Computed values

We ran PBEsol on In2SbAs (Ima2) and found that its ΔEf is -0.1 eV/atom.

When O₄SiTi (P321) is calculated with LDA (remark: doubtful: it includes the strain energy of another functional's geometry), the ΔEf is -3.2 eV/atom.

We ran SCAN on InB4Sb5 (Cm) (remark: doubtful: it includes the strain energy of another functional's geometry) and found that its ΔEf is 0.4 eV/atom.

We ran PBE on ordered ZnGa₁.₅Al₀.₅O₄ (R3̄m) (remark: doubtful: it includes the strain energy of another functional's geometry) and found that its ΔEf is -1.9 eV/atom.

We ran PET-OMat-S (machine-learned potential) on Ag₂AuCuIn₁₂ (Pmm2) and found that its ΔEf is 0.0 eV/atom.

When C₃Si₂Ta (Cm) is calculated with optB88-vdW, the ΔEf is 0.6 eV/atom.

When Al₂O₆SrZr (P4/mmm) is calculated with MACE-MPA-0 (machine-learned potential), the ΔEf is -3.0 eV/atom.

When C₂MoSi (P4̄m2) is calculated with SevenNet-0 (machine-learned potential), the ΔEf is 0.2 eV/atom.

We ran PBEsol on F₆NiRb₂ (Fm3̄m) and found that its ΔEf is -2.2 eV/atom.

We ran PET-OMat-S (machine-learned potential) on MoWCo4 (F-43m) and found that its ΔEf is 0.0 eV/atom.

When covellite CuS is calculated with MACE-MPA-0 (machine-learned potential) (remark: doubtful: it includes the strain energy of another functional's geometry), the ΔEf is -0.2 eV/atom. When it is measured, the formation enthalpy is -53 kJ/mol (hexagonal).

When InSSbTe₂ (R3m) is calculated with r²SCAN+rVV10+SOC, the ΔEf is -0.3 eV/atom.

When V2CrAu (P4/mmm) is calculated with MACE-MPA-0 (machine-learned potential) (remark: doubtful: it relaxed to a cell whose proportions differ from the given one's by over 8%), the ΔEf is 0.0 eV/atom.

We ran PBE+D3(BJ)+SOC on 2H-S₂Sn (P3̄m1) (remark: doubtful: it includes the strain energy of another functional's geometry) and found that its ΔEf is -0.5 eV/atom. Experiment gives it a formation enthalpy of -40 kcal/mol (298 K).

When Ba3C (P63/mcm) is calculated with AM05, the ΔEf is 0.3 eV/atom.

When Co4GeSi3 (Pmc21) is calculated with PBE (remark: doubtful: it includes the strain energy of another functional's geometry), the ΔEf is -0.4 eV/atom.

When AsFeNSb (R3m) is calculated with PBE+D3(BJ) (remark: doubtful), the ΔEf is 0.2 eV/atom.

We ran PBEsol on CCr₂N₂Nb (P3m1) (remark: doubtful: it includes the strain energy of another functional's geometry) and found that its ΔEf is -0.6 eV/atom.

We ran PBEsol on Cl₃CuIn₂ (P3̄m1) and found that its ΔEf is -0.6 eV/atom.

When CoMoNi (P3m1) is calculated with LDA (remark: doubtful: it includes the strain energy of another functional's geometry), the ΔEf is 0.2 eV/atom.

We ran PBE on Mo3Mn5Ni3Al (P3m1) and found that its ΔEf is -0.1 eV/atom.

We ran PBE on ordered Mo₀.₇₅W₀.₂₅S₂ (P6̄m2) (remark: doubtful: it includes the strain energy of another functional's geometry) and found that its ΔEf is -0.9 eV/atom.

When Mg₃W₂ (Fmmm) is calculated with PBE, the ΔEf is 0.4 eV/atom.

When SSeSnZn (Pmc2₁) is calculated with r²SCAN+rVV10, the ΔEf is -0.5 eV/atom.